Calculated properties

[HSE06 hybrid DFT] ordered In0.4Al0.6P0.4As0.6 (Imm2), (1 0 0) face, 4.1 Å thin film: E_vac − E_CBM = 3.38 eV
[r2SCAN+D3(BJ)] SnSb3Te6 (Cm), atomically thin sheet, N = 2 layers: average DOS within approximately ±0.2 eV of the Fermi level = 0.338 states/eV per atom
[DFT (PBEsol)] SnZrSe4, atomically thin sheet: calculated largest energy gap near the Fermi level = 0.567 eV, calculated E_LUMO − E_HOMO = 0.567 eV
[HSE06 hybrid DFT] Al3Pt2Ba2 (C2/m): volume = 24.0 A^3/atom
[HSE06 hybrid DFT] Fe2Sr2OS2F2 (I4/mmm), neutral oxygen self-interstitial, supercell of 36 atoms: maximum spin magnetic moment on a single atom = 3.558 μ_B
[HSE06 hybrid DFT] TaRh (Pmma), (001) surface, 14.3 Å film: average DOS within approximately ±0.4 eV of the Fermi level = 0.702 states/eV per atom
[r2SCAN+rVV10] AlNiCuTi (F-43m): average DOS within approximately ±0.4 eV of the Fermi level = 0.489 states/eV per atom
[PET-OMat-S (machine-learned potential)] Tl2Pd (I4/mcm), substitutional lithium on the palladium site, site fraction 1/8: substitution energy E_sub = -0.12 eV
[vdW-DF3-opt1] SrAuF4 (I4/mcm), neutral Sr vacancy, 24-atom cell: average DOS within approximately ±0.4 eV of the Fermi level = 0.452 states/eV per atom
[DFT-LDA] SnFrBr3 (Pm-3m), substitutional aluminum on the tin site, x_Al = 25% (remark: doubtful): net spin magnetization integrated over the cell = 0.003 μ_B, maximum spin magnetic moment on a single atom = 0.001 μ_B
[r2SCAN meta-GGA] HfMgSb (P4/nmm), (0 0 1) face, 14.7 Å thin film: average DOS within approximately ±0.2 eV of the Fermi level = 0.325 states/eV per atom
[r2SCAN+rVV10] AgRbC2 (P4/mmm), (1 1 0) face, 15.8 Å thin film: surface energy σ = 0.23 J m⁻²
[DFT (PBEsol)] LiInPb2O6 (R3), neutral Pb vacancy (site 2 of 2), 30-atom cell, from the pure elements: formation enthalpy = 8.97 eV
[DFT-LDA] ordered ZnSn0.5Si0.5P2 (I-4), substitutional germanium on the silicon site, site fraction 1/5 (remark: doubtful: it includes the strain energy of another functional's geometry): substitution energy E_sub = 0.43 eV
[DD-r2SCANH] ordered SrSe0.75Te0.25 (Pmmm): calculated electronic band gap = 3.36 eV
[DFT (PBEsol)] NiRu2 (Cmcm) (remark: without LO-TO splitting): ω_max(Γ) = 274 cm^-1